Simulation summary

## monoclinic LaPd4Al3 (C2/m, #12)
rSCAN results
density of electronic states g(E) within roughly 0.4 eV on either side of the Fermi level: 0.448 states/eV per atom

## tetragonal MgTaRh2 (I4/mmm, #139)
r²SCAN results
volume: 15 A^3/atom

## hexagonal LiBaP (P-6m2, #187), Sr on the Ba site (Sr_Ba), 1 out of 8
optB88-vdW results
theoretical largest energy gap near the Fermi level: 0.758 eV
theoretical occupied-unoccupied gap: 0.758 eV

## (0001) hexagonal RhCo3 surface (P6_3/mmc, #194), thickness t = 6.1 Å
HSE results
remark: doubtful: it includes the strain energy of another functional's geometry
surface energy γ: 1.2 J/m2

## (100) monoclinic In3Ga2P5 surface (C2, #5), thickness t = 18.0 Å
GGA-PBEsol results
CBM depth below vacuum: 3.6 eV

## monoclinic MgMn2Cl6 (C2/m, #12)
vdW-DF2 results
remark: not the ground state
E_f: -1.6 eV atom⁻¹

## rhombohedral Ti3TaC2 (R-3m, #166), neutral Ti monovacancy (V_Ti), 24-atom supercell, elemental reference states
HSE results
remark: doubtful: it includes the strain energy of another functional's geometry
formation energy: 4.3 eV

## hexagonal LaYO3 (lanthanum yttriate) (P-6m2, #187), neutral Y monovacancy (V_Y), cell size N_atoms = 45
HSE results
theoretical largest energy gap near the Fermi level: 3.029 eV
theoretical occupied-unoccupied gap: 0.000 eV
cell spin magnetic moment: 3 Bohr magnetons
maximum atom-resolved spin moment: 0.223 Bohr magnetons

## orthorhombic CSiGe2 (Pmn2_1, #31)
HSE results
remark: doubtful: it includes the strain energy of another functional's geometry
mixing energy relative to CSi3 and CGe3 in the Pmmn structure: 0.815 meV per atom

## orthorhombic La5P4As (Immm, #71)
SevenNet-l3i5 (machine-learned potential) results
incompressibility: 72 GPa

## monoclinic Cs2SrSn2S4 (C2/m, #12), In on the Sn site (In_Sn), 1 out of 6
GGA-PBEsol results
ΔE_sub: 0.1 eV

## monoclinic KSbSSe (Cm, #8)
GW (G0W0@PBEsol) results
theoretical band gap: 1.5 eV

## TaNbWMo (F-43m), neutral Ta vacancy, 32-atom cell, from the pure elements
r²SCAN results
formation energy: 5.1 eV

## trigonal Zn6S3Se2Te (P3m1, #156)
HSE results
theoretical largest energy gap near the Fermi level: 1.236 eV
theoretical occupied-unoccupied gap: 1.236 eV

## Rb6AlSb3 (P21/m), Ga substituting for Al, 1 in 4
HISS results
theoretical largest energy gap near the Fermi level: 1.051 eV
theoretical occupied-unoccupied gap: 1.051 eV

## Zn2PAt (I-42d), (110) surface, 6.3 Å film
HSE12 results
theoretical band gap: 3.2 eV

## monoclinic ZrS3 (zirconium trisulphide) (P2_1/m, #11), Lu on the Zr site (Lu_Zr), 1 out of 8
r2SCAN+D3(BJ) results
length of lattice vector a: 5.157 angstrom
unit-cell edge length b: 3.638 angstrom
unit-cell edge length c: 9.032 angstrom
⟨d⟩ from the doped site to its 8 NNs: 2.726 angstrom
relative change in volume per atom: 0.952 %

## hexagonal Ta2Nb4CN5 (P-6m2, #187), neutral interstitial N (N_i), cell size N_atoms = 48
HSE results
density of electronic states g(E) within roughly 0.4 eV on either side of the Fermi level: 0.122 states/eV per atom

## orthorhombic Zn2Cd2SSeTe2 (Amm2, #38)
SevenNet-l3i5 (machine-learned potential) results
incompressibility: 46 GPa

## YHfCu10 (Pmmm), neutral Hf-on-Cu antisite (site 3 of 5), 24-atom cell
r²SCAN results
mean outward relaxation of the nearest neighbours around the defect: 0.077 angstrom
maximum host-atom displacement: 0.212 angstrom

## (10-10) trigonal Y2HfN3 surface (P-3m1, #164), thickness t = 8.6 Å
r2SCAN+SOC results
work function Φ: 3.4 eV

## rhombohedral ZnIn4P4S (R3m, #160)
GGA-PBEsol results
remark: without LO-TO splitting
top zone-centre optical mode: 355 cm^-1

## triclinic Ta8Nb2C5 (P-1, #2), Hf on the Ta site (Hf_Ta) (site 1 of 4), 1 out of 16
r²SCAN results
length of lattice vector a: 3.122 angstrom
unit-cell edge length b: 7.348 angstrom
unit-cell edge length c: 9.632 angstrom
⟨d⟩ from the doped site to its 3 NNs: 2.253 angstrom
relative change in volume per atom: 0.785 %

## Sr2CoWO6 (I4/m), (100) surface, 5.5 Å film
r²SCAN results
remark: not the ground state
VBM depth below vacuum: 4.9 eV

## Pd5Ag (P4/mmm), neutral O interstitial, 54-atom cell
GAM results
density of electronic states g(E) within roughly 0.4 eV on either side of the Fermi level: 1.442 states/eV per atom

## Pd5Sn7 (I4mm), neutral Pd vacancy (10-fold site), 36-atom cell, Sn-rich
GGA-PBEsol results
formation energy: 0.2 eV

## (100) orthorhombic Ga2STe2 surface (Imm2, #44), thickness t = 10.3 Å
DFT-LDA results
remark: doubtful: it includes the strain energy of another functional's geometry
surface energy γ: 0.5 J/m2

## orthorhombic potassium trifluoromanganate (Pnma, #62), Cd on the Mn site (Cd_Mn), 1 out of 8
r2SCAN+rVV10 results
remark: not the ground state; doubtful: it includes the strain energy of another functional's geometry
ΔE_sub: 1.5 eV

## Ti2CF2 MXene
r2SCAN+D3(BJ) results
density of electronic states g(E) within roughly 0.4 eV on either side of the Fermi level: 0.335 states/eV per atom

## Sc8InS4 (I4/m), (101) surface, 6.9 Å film
HSE results
density of electronic states g(E) within roughly 0.2 eV on either side of the Fermi level: 0.490 states/eV per atom

## cubic MgYCu2 (Fm-3m, #225), La on the Y site (La_Y), 1 out of 8
r²SCAN results
length of lattice vector a: 6.647 angstrom
⟨d⟩ from the doped site to its 8 NNs: 2.956 angstrom
relative change in volume per atom: 1.438 %

## trigonal Sr3TaTi2O9 (P-3m1, #164), neutral O monovacancy (V_O) (next to 2 Ti), 30-atom supercell, elemental reference states
DFT-LDA results
remark: doubtful: it includes the strain energy of another functional's geometry
formation energy: 6.8 eV